Calculations on 2H-MoTe2 (P63/mmc) with Br on 2.08% of the Te sites (5.4×10²⁰ cm⁻³) (bulk layered crystal, periodic array of neutral dopants, at the undoped r2SCAN+rVV10 lattice, site symmetry m, no spin-orbit coupling) with r2SCAN on r2SCAN+rVV10 geometries (remark: not checked against measurements; another form is close in energy, and other methods may prefer it) yield a calculated mean energy of the majority-spin in-gap impurity band above the valence band maximum of 0.62 eV, a calculated minimum energy E_min of the impurity-derived majority-spin gap states (vs. VBM) of 0.50 eV, a calculated top of the spin-up (majority) in-gap impurity band, referenced to the valence band top of 0.68 eV, a filling fraction of the dopant-induced majority-spin band in the gap of 99 %, a Br contribution to the majority-spin impurity band in the band gap of 3 % and a fraction of the majority-spin in-gap impurity band localized on the nearest neighbors of Br of 58 %. With HSE06 on r2SCAN geometries, we obtain for W_Sn-doped Zn2SnO4 (P4122) at 12.5% site fraction, 1.5×10²¹ W/cm³ (periodic neutral impurities, r2SCAN lattice of the undoped host, spin-orbit coupling neglected) (remark: not checked against measurements) a calculated mean energy of the majority-spin in-gap impurity band above the valence band maximum of 2.98 eV, a calculated minimum energy E_min of the impurity-derived majority-spin gap states (vs. VBM) of 2.86 eV, a calculated top of the spin-up (majority) in-gap impurity band, referenced to the valence band top of 3.10 eV, a filling fraction of the dopant-induced majority-spin band in the gap of 100 %, a W contribution to the majority-spin impurity band in the band gap of 74 % and a fraction of the majority-spin in-gap impurity band localized on the nearest neighbors of W of 15 %.